DFT results

Y2Ru5InSi2 (No. 127); DFT (r2SCAN); EFG Vzz (Si) 0.89 ×10²¹ V/m²; ηQ(Si) 0.70